DFT results

r2SCAN+D3(BJ) run on W2Mo2SeTe7 (Pm), Bi substituting for Te (site 5 of 7), 1 in 14 finished: energy of substitution = 1.14 eV
RPBE run on monoclinic Pb4SnSe5 (C2/m), Au_Pb center (site 1 of 2), substituted fraction x = 1/12 (remark: doubtful: it includes the strain energy of another functional's geometry) finished: energy of substitution = 1.83 eV